First-principles data

* NbVF6 (P-1, triclinic): r2SCAN cell volume per atom 14.4 Å3/atom
* tetragonal PbTiO3 (P4mm, tetragonal): HSE06 computed direct band gap 3.98 eV
* Sc2BC2 (I4/mmm, tetragonal): r2SCAN formation energy per atom -0.70 eV atom⁻¹
* Si: the Si(001) surface with 1 F, 1 Ge and 1 H added, and 1 Si removed, structure 1ad5b3: r2SCAN total energy change from the initial state -0.41 eV
* Rh4P3Te5 (R3): r2SCAN formation energy per atom -0.50 eV atom⁻¹
* FeSi-type PtAl: r2SCAN formation energy per atom -1.11 eV atom⁻¹ [measured: formation enthalpy = -47.95 kcal/mol (298 K)]
* LuHfF7 (P2_1, monoclinic): r2SCAN cell volume per atom 14.9 Å3/atom
* Hf in CHA-type silica with 3 Ge: r²SCAN-D4 E_bind(H2O) 91.8 kJ/mol, theoretical density 2.07 g/cm³, limiting pore diameter 3.6 angstrom